Simulation summary

At the DFT (r2SCAN) level, a Ge vacancy near the SiO₂/relaxed Si₀.₂₅Ge₀.₇₅(001) interface (9.0 Å from interface 2 on the Si₀.₂₅Ge₀.₇₅ side, at a site with 3 Ge and 1 Si nearest neighbours) (remark: one site in one model; one charge is only metastable; not converged with the cell's size; the same calculation in HSE06 missed its lab check) shows a (-2/-3) charge transition level above the VBM of Si₀.₂₅Ge₀.₇₅ of 0.65 eV and a (-3/-4) charge transition level above the VBM of Si₀.₂₅Ge₀.₇₅ of 0.99 eV.